First-principles data

Compound; Space group; Case; Functional; E_surf [J m-2]
W6Mo; C2/m; (110) surface, 8.7 Å film; r²SCAN; 3.7
GeSc₂Te₄; P1̄, triclinic; (001) face, d_slab = 12.8 Å; PET-OMAD-S (machine-learned potential); 0.9
La6CN2; P-1; (100) surface, 10.7 Å film; GGA-PBEsol; 0.8
AgO₄VZn; I4̄, tetragonal; (100) face, d_slab = 7.6 Å; GGA-PBEsol; 0.5